Compound; System; Method; Remark; Result
β-phase Si3N4(0001) with mixed surface termination, 6.0 NH2 plus 6.0 NH per nm²; etch step (*N)2(*NH)SiF + HF(g) + NH3(g) → (*N)(*NH)SiF2 + *NH + NH3(g) (HF breaking the Si-N back bond (to *N), with NH3 as the proton's relay), 1.50 nm² cell; r2SCAN+rVV10; -; zero-point contribution to the reaction energy with reactants and products both at infinite separation 0.12 eV
otherwise H-covered Ge(001)-2×1; reaction Cl* + H* → HCl(g) (recombinative desorption) at facing atoms of two dimer rows (Ge-Cl and Ge-H), 2.56 nm² cell; r2SCAN+rVV10; a state with two lone dangling bonds may have a lower, spin-polarized form; zero-point vibrational energy (ZPVE) correction to the reaction energy for forming the separated products -0.06 eV
Si0.5Ge0.5(100)-(2×1), with one Cl on each dimer atom; "etch step (*Ge)GeCl3 + H(g) → *Ge• + GeHCl3(g) (H• breaking the last Ge-Ge back bond; once the site has reacted with 2 Cl2), at a site with one Ge that starts bonded to Cl at 2.17, Cl at 2.17, Cl at 2.19 and Ge at 2.57 Å, whose 2.57 Å bond breaks, 1.22 nm² cell"; r2SCAN+rVV10; "includes the strain of a crowded layer; may include the relief of strain in an etched pit; one random arrangement of the alloy"; ZPE contribution to the overall reaction energy (reactants and products both separated) 0.19 eV
(2×1) Si(100) with one hydrogen atom chemisorbed on each atom of the surface dimers; "etch step H2O2(g) → H2O (near the surface, with no covalent bond to it) + O (on the site's neighbour Si and a further Si), with the surface's Si-Si and As-Si parted (the first reaction of H2O2 near the Si-Si back bond of (*Si)2(*SiH)SiH; doped with As; As in place of a subsurface Si, two bonds from the site), 1.18 nm² cell"; r2SCAN+rVV10; "a state is metallic, and so sensitive to the k-mesh; for very heavy doping, and the dopant's effect is uncertain by about 0.1 eV"; zero-point term in the energy of reaction, referenced to the separated reactants 0.01 eV